{"compound": "gas-phase dissociation GaMe2(PH3) → GaMe(PH3) + CH3", "method": "ωB97M-V//ωB97X-D3(BJ)", "remark": "not checked against measurements", "ΔE_diss(0 K) [eV]": 1.49}
{"compound": "the gas-phase dissociation MoCpBr → MoBr + Cp", "method": "B2GP-PLYP-D3(BJ)//ωB97X-D3(BJ)", "remark": "not checked against measurements", "ΔE_diss(0 K) [eV]": 4.08}
{"compound": "vapor-phase elimination of atomic Cl from FeCl₂(CO)₂ to give FeCl(CO)₂", "method": "PBE0-D3(BJ)//ωB97X-D3(BJ)", "remark": "not checked against measurements; a ground state's spin is unsure", "ΔE_diss(0 K) [eV]": 3.28}
{"compound": "gas-phase dissociation AlH(NMe3) → Al(NMe3) + H", "method": "r2SCAN-D4//ωB97X-D3(BJ)", "remark": "not checked against measurements", "ΔE_diss(0 K) [eV]": 2.99}
{"compound": "vapor-phase elimination of atomic F from ZrH₂F₂ to give ZrH₂F", "method": "PBE0-D3(BJ)//ωB97X-D3(BJ)", "remark": "not checked against measurements", "ΔE_diss(0 K) [eV]": 6.77}
{"compound": "gas-phase dissociation AlH2(NEtMe2) → AlH2 + NEtMe2", "method": "B2GP-PLYP-D3(BJ)//ωB97X-D3(BJ)", "remark": "not checked against measurements", "ΔE_diss(0 K) [eV]": 1.17}
{"compound": "gas-phase dissociation SiEt2Cl2 → SiEt2Cl + Cl", "method": "ωB97M-V//ωB97X-D3(BJ)", "remark": "not checked against measurements", "ΔE_diss(0 K) [eV]": 5.05}
{"compound": "the gas-phase dissociation IrO2F → IrOF + O", "method": "CCSD(T)//ωB97X-D3(BJ)", "remark": "not checked against measurements; some of this molecule's thresholds have a large triples correction", "ΔE_diss(0 K) [eV]": 4.28}
{"compound": "vapor-phase elimination of atomic Cl from SiCl₃(OAc) to give SiCl₂(OAc)", "method": "B2GP-PLYP-D3(BJ)//ωB97X-D3(BJ)", "remark": "not checked against measurements", "ΔE_diss(0 K) [eV]": 4.69}
{"compound": "gas-phase dissociation Ir(Me-amd)(CO) → Ir(Me-amd) + CO", "system": "Me-amd: N,N'-dimethylacetamidinato", "method": "B2GP-PLYP-D3(BJ)//ωB97X-D3(BJ)", "remark": "not checked against measurements", "ΔE_diss(0 K) [eV]": 3.41}
{"compound": "gas-phase dissociation SnMe3(OAc) → SnMe3 + OAc", "method": "PBE0-D3(BJ)//ωB97X-D3(BJ)", "remark": "not checked against measurements", "ΔE_diss(0 K) [eV]": 3.93}
{"compound": "the gas-phase dissociation WCl5(NEtMe) → WCl4(NEtMe) + Cl", "method": "B2GP-PLYP-D3(BJ)//ωB97X-D3(BJ)", "remark": "not checked against measurements", "ΔE_diss(0 K) [eV]": 2.47}